Y₂GaSe (R3̄m) | r2SCAN | shortest Y–Se bond length: 2.92 Å | shortest Y–Ga bond length: 2.94 Å
Ca3Au9Ga2 (Pnnm) | r2SCAN | shortest Au–Ga bond length: 2.49 Å | shortest Au–Au distance: 2.77 Å | shortest Ca–Au bond length: 3.10 Å
BiCu₂S₃ (Fdd2) | r2SCAN | shortest Cu–S bond length: 2.28 Å | shortest Bi–S bond length: 2.60 Å
Ba₆Bi₂NSe (P2₁/c) | r2SCAN+rVV10 | shortest Ba–N bond length: 2.73 Å | shortest Ba–Se bond length: 3.18 Å | shortest Ba–Bi bond length: 3.51 Å
K₂PdBrCl₃ (Amm2) | r2SCAN+rVV10 | shortest Pd–Cl bond length: 2.32 Å | shortest Pd–Br bond length: 2.44 Å | shortest K–Cl bond length: 3.18 Å
Li₄NiSeO₆ (C2) | r2SCAN+U | shortest Se–O bond length: 1.80 Å | shortest Li–O bond length: 2.02 Å | shortest Ni–O bond length: 2.04 Å
YPt₅Sb (P4/mmm) | r2SCAN | shortest Pt–Sb bond length: 2.67 Å | shortest Pt–Pt distance: 2.90 Å | shortest Y–Pt bond length: 2.90 Å
Ti₂Mo (C2/m) | r2SCAN | shortest Ti–Mo bond length: 2.55 Å
Li2Cd3Br8 (C2/m) | r2SCAN+rVV10 | shortest Li–Br bond length: 2.50 Å | shortest Cd–Br bond length: 2.73 Å
Ac₃NpO₆Cl₃ (P6₃/m) | r2SCAN | shortest Np–O bond length: 2.08 Å | shortest Ac–O bond length: 2.54 Å | shortest Ac–Cl bond length: 3.11 Å
Ag6I5Cl (P3m1) | r2SCAN+rVV10 | shortest Ag–Cl bond length: 2.60 Å | shortest Ag–I bond length: 2.83 Å
NbNi₂Rh (P4/mmm) | r2SCAN | shortest Nb–Rh bond length: 2.61 Å | shortest Ni–Ni distance: 2.61 Å